With LAK ΔSCF on r2SCAN geometries, we obtain for a Ga atom (with a share of the trapped electrons; neighbours O at 1.88, 1.90 and 1.91 Å; nearest metal Ga at 2.55 Å; 1.47 Å from the defect) at an O vacancy (charge 0; the missing O was bonded to 2 Ga and 1 Zn; nearest metals Ga at 1.5 Å, Ga at 1.5 Å, Zn at 2.1 Å, Zn at 3.0 Å and Zn at 3.4 Å) in gallium zinc oxide (amorphous, 1 Ga per 5 Zn) (remark: not checked against measurements; a learned potential made the glass) a Ga 2p binding energy relative to the average for gallium in the defect-free film of 0.00 eV.
Calculations on a complex of a missing arsenic atom and zinc incorporated on the gallium sublattice (v_As–Zn_Ga) in zinc-blende gallium arsenide (#216) (charge +2, atom: Ga with 3 As at 2.39 to 2.40 Å, 3.0 Å from the defect) with PBEsol ΔSCF on r2SCAN geometries (remark: such values missed their lab check, which had only other elements; one k-point can split like atoms by about 0.3 eV; less sure, as charge may have moved towards the hole) yield a Ga 2p binding energy shift with respect to the pristine bulk of 0.93 eV.
With HSE06 ΔSCF on r2SCAN geometries, we obtain for a Ga atom (with a share of the trapped electrons; neighbours O at 1.87, 1.89 and 1.92 Å; nearest metal Zn at 2.31 Å; 4.15 Å from the defect) at interstitial H (charge -1; as a hydroxyl; nearest metals Zn at 2.2 Å, Zn at 2.5 Å, Ga at 2.5 Å, Ga at 2.7 Å and Ga at 2.7 Å) in gallium zinc oxide (amorphous, 2 Ga per 1 Zn) (remark: not checked against measurements; a learned potential made the glass; the structure isn't a minimum in HSE06; metals trap two of the electrons; includes a lasting rearrangement of the glass; without the cell's charged background, about 0.2 eV higher per unit of positive charge) a Ga 2p binding energy relative to the average for gallium in the defect-free film of -1.13 eV.
Calculations on a metal with a share of the trapped electrons at an O vacancy holding one H (charge -1; with two electrons trapped on metals) in low-density a-InGaZnO4 model with ρ = 5.24 g·cm⁻³ with HSE06 ΔSCF on r2SCAN geometries (remark: not checked against measurements; a learned potential made the glass; without the cell's charged background, about 0.2 eV higher per unit of positive charge; some sites may ionize in a larger cell; most sites are probably less stable than at charge +1) yield a mean shift in Ga 2p core-electron binding energy (ΔCEBE) across 11 sites where the atom is gallium, measured from that element's average in the defect-free film of -0.60 eV, a Ga 2p XPS binding-energy shift from the element's average in the defect-free film (lowest of 11 sites occupied by Ga) of -0.99 eV, a highest gallium 2p binding-energy shift among the 11 sites occupied by gallium, with that element's mean in the defect-free film taken as zero of -0.01 eV, a mean shift in Zn 2p core-electron binding energy (ΔCEBE) across 11 sites where the atom is zinc, measured from that element's average in the defect-free film of -0.04 eV, a Zn 2p XPS binding-energy shift from the element's average in the defect-free film (lowest of 11 sites occupied by Zn) of -0.63 eV and a highest zinc 2p binding-energy shift among the 11 sites occupied by zinc, with that element's mean in the defect-free film taken as zero of 0.61 eV.
Calculations on a Ga atom (with a share of the trapped electrons; neighbours O at 1.87, 1.89 and 1.96 Å; nearest metal Ga at 2.49 Å; 1.41 Å from the defect) at an O vacancy (charge 0; the missing O was bonded to 2 Ga; nearest metals Ga at 1.4 Å, Ga at 1.6 Å, Ga at 2.7 Å, Ga at 3.6 Å and Ga at 3.6 Å) in non-crystalline Ga2O3 with r2SCAN ΔSCF (remark: not checked against measurements; a learned potential made the glass) yield a Ga 2p binding energy relative to the average for gallium in the defect-free film of -0.09 eV.
With r2SCAN ΔSCF, we obtain for a Ga atom (neighbours O at 1.79, 1.82, 1.84 and 1.90 Å; nearest metal In at 2.83 Å; 2.52 Å from the defect) at an O vacancy (charge +2; the missing O was bonded to 2 In, 1 Ga and 1 Zn; nearest metals Zn at 2.0 Å, Ga at 2.5 Å, In at 2.6 Å, In at 2.7 Å and Ga at 2.8 Å) in amorphous In-Ga-Zn oxide (In:Ga:Zn = 2:1:2) (remark: not checked against measurements; a learned potential made the glass; without the cell's charged background, about 0.2 eV higher per unit of positive charge) a Ga 2p binding energy relative to the average for gallium in the defect-free film of 0.27 eV.
With PBEsol ΔSCF on HSE06 geometries, we obtain for a Ga atom (bonded to 1 O at 1.83 Å and 2 As at 2.40 to 2.49 Å; 0.0 Å from the defect's centre; 0.8 Å into the In0.5Ga0.5As from the interface) at a Ga dangling bond (backed by two As and one O) (charge +1; 0.8 Å into the In0.5Ga0.5As from the interface) in a stack of Al2O3 on the cation-terminated In0.5Ga0.5As(001) surface (remark: atoms' shifts narrowly missed their lab check; one small model of the interface; the alloy is an ordered stand-in) a Ga 2p BE shift vs. the same atom without the defect of 0.92 eV, an initial-state contribution to the Ga 2p core-level shift relative to the same atom without the defect of 1.15 eV and a final-state contribution to the Ga 2p core-level shift relative to the same atom without the defect of -0.23 eV.
Calculations on a Ga atom (with a share of the trapped electrons; neighbours O at 1.90, 2.00 and 2.06 Å; H at 1.79 Å; nearest metal In at 2.75 Å; 1.5 Å from the defect) at an O vacancy holding one H (charge -1; as H on metal; the missing O was bonded to 2 In and 1 Ga; nearest metals Ga at 1.5 Å, In at 2.0 Å, In at 2.6 Å, In at 3.2 Å and Ga at 3.2 Å) in indium gallium oxide (amorphous, 2 In per 1 Ga) with LAK ΔSCF on r2SCAN geometries (remark: not checked against measurements; a learned potential made the glass; it may ionize in a larger cell; metals trap two of the electrons, and in HSE06 such forms are almost never as stable as charge +1; without the cell's charged background, about 0.2 eV higher per unit of positive charge) yield a Ga 2p binding energy relative to the average for gallium in the defect-free film of -0.75 eV.
With r2SCAN ΔSCF on HSE06 geometries, we obtain for a Ga atom (bonded to 4 N at 1.84 to 1.98 Å; 3.1 Å from the defect's centre; 4.2 Å into the GaN from the interface at the N face (000-1) of GaN) at a Ga vacancy (charge -3; 4.2 Å into the GaN from the interface at the N face (000-1) of GaN) in a stack of Al2O3 on GaN(0001) (remark: atoms' shifts narrowly missed their lab check; one small model of the interface; the glass has partly ordered) a Ga 2p BE shift (reference: mean line position inside defect-free GaN) of -1.42 eV.
With PBEsol ΔSCF on r2SCAN geometries, we obtain for rhenium incorporated on the gallium sublattice (Re_Ga) in zinc-blende gallium phosphide (charge 0, atom: Ga with 4 P at 2.36 to 2.38 Å, 3.9 Å from the defect) (remark: such values missed their lab check, which had only other elements; one k-point can split like atoms by about 0.3 eV) a Ga 2p binding energy shift with respect to the pristine bulk of -0.13 eV.
With r2SCAN ΔSCF, we obtain for a Ga atom (with a share of the trapped electrons; neighbours O at 1.88, 1.97 and 2.03 Å; nearest metal Zn at 2.71 Å; 1.57 Å from the defect) at an O vacancy (charge 0; the missing O was bonded to 1 In, 1 Ga and 1 Zn; nearest metals Ga at 1.6 Å, Zn at 1.8 Å, In at 2.5 Å, Zn at 3.2 Å and Ga at 3.3 Å) in amorphous In-Ga-Zn oxide (In:Ga:Zn = 1:2:1) (remark: not checked against measurements; a learned potential made the glass) a Ga 2p binding energy relative to the average for gallium in the defect-free film of -0.39 eV.
Calculations on a Ga atom (neighbours O at 1.81, 1.86, 1.86 and 1.90 Å; nearest metal Ga at 2.94 Å) in amorphous indium gallium zinc oxide with an atomic ratio of In:Ga:Zn = 2:3:1 (defect-free, quenched sample 8) with r2SCAN ΔSCF (remark: not checked against measurements; a learned potential made the glass) yield a Ga 2p binding energy relative to the average for gallium in the defect-free film of 0.34 eV.
Calculations on a Ga atom (neighbours O at 1.77, 1.87, 1.88 and 2.06 Å; nearest metal Ga at 2.95 Å; 2.31 Å from the defect) at an O vacancy (charge +2; the missing O was bonded to 1 In and 2 Ga; nearest metals Ga at 2.1 Å, Ga at 2.3 Å, In at 2.4 Å, Ga at 3.1 Å and Ga at 3.2 Å) in indium gallium oxide (amorphous, 1 In per 5 Ga) with r2SCAN ΔSCF (remark: not checked against measurements; a learned potential made the glass; includes a lasting rearrangement of the glass; without the cell's charged background, about 0.2 eV higher per unit of positive charge) yield a Ga 2p binding energy relative to the average for gallium in the defect-free film of 0.06 eV.
With HSE06 ΔSCF, we obtain for a Ga atom (bonded to 3 N at 1.97 to 2.07 Å and 1 Ga at 2.65 Å; 1.9 Å from the defect's centre; 4.5 Å into the GaN from the interface) (the higher in binding energy of 2 such) at an N vacancy (charge -1; 3.4 Å into the GaN from the interface) in a stack of (1-100) GaN capped with SiO2 (remark: atoms' shifts narrowly missed their lab check; one small model of the interface) a Ga 2p BE shift vs. the same atom without the defect of -0.96 eV.
With r2SCAN ΔSCF, we obtain for a Ga atom (neighbours O at 1.83, 1.85 and 1.87 Å; H at 1.55 Å; nearest metal Ga at 3.08 Å; 1.55 Å from the defect) at an O vacancy holding one H (charge -1; as H on metal; the missing O was bonded to 3 Ga and 1 Zn; nearest metals Ga at 1.6 Å, Ga at 1.7 Å, Ga at 2.3 Å, Zn at 2.6 Å and Ga at 3.4 Å) in amorphous Ga-Zn oxide (Ga:Zn = 5:1) (remark: not checked against measurements; a learned potential made the glass; metals trap two of the electrons; without the cell's charged background, about 0.2 eV higher per unit of positive charge) a Ga 2p binding energy relative to the average for gallium in the defect-free film of -0.32 eV.
Calculations on a Ga atom (with a share of the trapped electrons; neighbours O at 1.89, 1.91 and 1.93 Å; nearest metal Zn at 2.43 Å; 4.11 Å from the defect) at interstitial H (charge -1; as a hydroxyl; nearest metals In at 2.6 Å, Zn at 2.8 Å, In at 2.8 Å, In at 2.9 Å and In at 3.0 Å) in amorphous In-Ga-Zn oxide (In:Ga:Zn = 3:1:1) with LAK ΔSCF on r2SCAN geometries (remark: not checked against measurements; a learned potential made the glass; it may ionize in a larger cell; metals trap two of the electrons, and in HSE06 such forms are almost never as stable as charge +1; includes a lasting rearrangement of the glass; without the cell's charged background, about 0.2 eV higher per unit of positive charge) yield a Ga 2p binding energy relative to the average for gallium in the defect-free film of -0.74 eV.
Calculations on the metal atom (of those within 4 Å) whose 1s level changes most at an O vacancy (charge +2) in amorphous indium gallium zinc oxide with an atomic ratio of In:Ga:Zn = 3:2:1 with LAK ΔSCF on r2SCAN geometries (remark: not checked against measurements; a learned potential made the glass; without the cell's charged background, about 0.2 eV higher per unit of positive charge; some sites include a lasting rearrangement of the glass) yield a mean shift in Ga 2p core-electron binding energy (ΔCEBE) across 9 sites where the atom is gallium, measured from that element's average in the defect-free film of 0.33 eV, a Ga 2p XPS binding-energy shift from the element's average in the defect-free film (lowest of 9 sites occupied by Ga) of -0.69 eV and a highest gallium 2p binding-energy shift among the 9 sites occupied by gallium, with that element's mean in the defect-free film taken as zero of 0.86 eV.
Calculations on lead incorporated on the gallium sublattice (Pb_Ga) in wurtzite gallium nitride (charge -1, atom: Ga with 4 N at 1.89 to 1.97 Å, 3.3 Å from the defect) with PBEsol ΔSCF on r2SCAN geometries (remark: such values missed their lab check, which had only other elements) yield a Ga 2p binding energy shift with respect to the pristine bulk of -0.47 eV.
Calculations on a Ga atom (bonded to 4 O at 1.89 to 2.01 Å and 1 F at 1.95 Å; bonded to the added F; 1.1 Å into the amorphous In3GaZn2O8 from the interface) at an O vacancy with added 2 F (charge 0; 0.7 Å into the amorphous In3GaZn2O8 from the interface) in a stack of a-Al2O3 on a-In3GaZn2O8 with HSE06 ΔSCF (remark: atoms' shifts narrowly missed their lab check; one small model of the interface) yield a core-level shift (CLS) of Ga 2p from its mean binding energy inside the pristine (defect-free) amorphous In3GaZn2O8 of 0.73 eV.
With HSE06 ΔSCF on r2SCAN geometries, we obtain for a Ga atom (neighbours O at 1.89, 1.94, 2.04 and 2.06 Å; H at 1.59 Å; nearest metal Ga at 3.06 Å; 1.59 Å from the defect) at an O vacancy holding one H (charge +1; as H on metal; the missing O was bonded to 1 In and 2 Ga; nearest metals Ga at 2.0 Å, In at 2.1 Å, Ga at 2.2 Å, Ga at 3.1 Å and In at 3.6 Å) in amorphous In-Ga-Zn oxide (In:Ga:Zn = 1:4:1) (remark: not checked against measurements; a learned potential made the glass; without the cell's charged background, about 0.2 eV higher per unit of positive charge) a Ga 2p binding energy relative to the average for gallium in the defect-free film of -0.52 eV.
Calculations on the nearest metal to an H on metal at interstitial H (charge -1) in gallium zinc oxide (amorphous, 1 Ga per 1 Zn) with HSE06 ΔSCF on r2SCAN geometries (remark: not checked against measurements; a learned potential made the glass; without the cell's charged background, about 0.2 eV higher per unit of positive charge; some sites include a lasting rearrangement of the glass; most sites probably have a lower form) yield a mean shift in Ga 2p core-electron binding energy (ΔCEBE) across 9 sites where the atom is gallium, measured from that element's average in the defect-free film of -0.29 eV, a Ga 2p XPS binding-energy shift from the element's average in the defect-free film (lowest of 9 sites occupied by Ga) of -0.52 eV and a highest gallium 2p binding-energy shift among the 9 sites occupied by gallium, with that element's mean in the defect-free film taken as zero of 0.18 eV.
Calculations on a Ga atom (bonded to 2 O at 1.83 to 1.85 Å and 2 N at 1.87 to 1.99 Å; bonded to the added N; 1.0 Å into the amorphous InGa3Zn2O8 from the interface) at an O vacancy with 2 N in place of 2 O beside it (charge 0; 0.2 Å into the amorphous InGa3Zn2O8 from the interface) in a stack of a-HfO2 on a-InGa3Zn2O8 with r2SCAN ΔSCF on HSE06 geometries (remark: atoms' shifts narrowly missed their lab check; one small model of the interface; includes a wider rearrangement of the stack; atoms move off their sites) yield a core-level shift (CLS) of Ga 2p from its mean binding energy inside the pristine (defect-free) amorphous InGa3Zn2O8 of -1.10 eV.
With HSE06 ΔSCF on r2SCAN geometries, we obtain for a Ga atom (neighbours O at 1.80, 1.84, 1.85 and 1.85 Å; nearest metal Ga at 3.09 Å) in amorphous Ga-Zn oxide (Ga:Zn = 1:2) (defect-free, quenched sample 7) (remark: not checked against measurements; a learned potential made the glass) a Ga 2p binding energy relative to the average for gallium in the defect-free film of -0.09 eV.
Calculations on a Ga atom (neighbours O at 1.77, 1.86, 1.86 and 1.93 Å; nearest metal Ga at 3.15 Å) in indium gallium oxide (amorphous, 1 In per 2 Ga) (defect-free, quenched sample 7) with LAK ΔSCF on r2SCAN geometries (remark: not checked against measurements; a learned potential made the glass) yield a Ga 2p binding energy relative to the average for gallium in the defect-free film of -0.19 eV.